First-principles data

Calculations on trigonal BaCa2Br6(11-20) surface [P-31m] (3.7 Å thick layer) with r²SCAN yield an E_surf of 0.25 J/m².